First-principles data

In the lab, GeO2 (rutile, P42/mnm) shows a band gap of 4.6 eV. In the lab, GeO2 (α, tetragonal, P42/mnm) shows a density of 6.239 g/cm³ (293 K).
Task: estimate the HSE06 hybrid DFT result for GeO<sub>2</sub> (Pbcn).
Answer: calculated smallest direct gap 4.07 eV, ρ<sub>calc</sub> 6.29 g/cc and signed distance to the hull of all other phases (positive above) 20 meV/atom

Measurements on Al2O3 (α, R-3c) find a band gap of 8.8 eV (direct).
Q: What does HSE06 hybrid DFT give for Al2O3 (Cm)?
A: The calculated smallest direct gap is 5.43 eV.

Q: What does HSE06 hybrid DFT give for Hg<sub>2</sub>AgTlAs<sub>2</sub>Se<sub>6</sub> (I-42m)?
A: The calculated smallest direct gap is 1.80 eV and the calculated band gap including spin-orbit coupling is 1.53 eV.

Task: estimate the HSE06 hybrid DFT result for ordered Au<sub>3</sub>Sn<sub>3.5</sub>Si<sub>1.5</sub>P<sub>6</sub> (R3).
Answer: calculated smallest direct gap 0.60 eV

Task: estimate the HSE06 hybrid DFT result for Ga<sub>3</sub>FeAs<sub>4</sub> (P-4m2).
Answer: calculated smallest direct gap 1.51 eV

Q: What does HSE06 hybrid DFT give for NaBO<sub>2</sub> (R-3c)?
A: The calculated smallest direct gap is 6.04 eV.

Q: What does HSE06 hybrid DFT give for K4CaI6 (R-3c)?
A: The calculated smallest direct gap is 4.89 eV.

Q: What does HSE06 hybrid DFT give for WCoYO<sub>6</sub> (Pna2<sub>1</sub>)?
A: The calculated smallest direct gap is 3.19 eV and the calculated band gap including spin-orbit coupling is 3.14 eV.

Task: estimate the HSE06 hybrid DFT result for AuSbS<sub>2</sub> (C2/c).
Answer: calculated smallest direct gap 2.10 eV and calculated band gap including spin-orbit coupling 2.01 eV

Task: estimate the r2SCAN meta-GGA result for Ga<sub>2</sub>Cd<sub>3</sub>Si<sub>2</sub>P<sub>4</sub>S<sub>4</sub> (P-4).
Answer: calculated smallest direct gap 2.23 eV

Q: What does HSE06 hybrid DFT give for Ga<sub>2</sub>TlI<sub>3</sub> (P2<sub>1</sub>/m)?
A: The calculated smallest direct gap is 2.24 eV.

Q: What does HSE06 hybrid DFT give for Sb<sub>2</sub>TeS<sub>2</sub> (R-3m)?
A: The calculated smallest direct gap is 1.26 eV.

Task: estimate the r2SCAN meta-GGA result for SnGa<sub>2</sub>BeAs<sub>4</sub> (I-42m).
Answer: calculated smallest direct gap 1.17 eV

Q: What does HSE06 hybrid DFT give for TiPtCdCuO<sub>6</sub> (P222<sub>1</sub>)?
A: The calculated smallest direct gap is 2.74 eV.

Q: What does HSE06 hybrid DFT give for SnAg<sub>2</sub>Cu<sub>2</sub>P<sub>10</sub> (Cm)?
A: The calculated smallest direct gap is 0.91 eV, the ρ<sub>calc</sub> is 4.48 g/cc and the signed distance to the hull of all other phases (positive above) is 5 meV/atom.

Task: estimate the HSE06 hybrid DFT result for GaBCH<sub>3</sub>F<sub>3</sub> (P-3m1).
Answer: calculated smallest direct gap 6.05 eV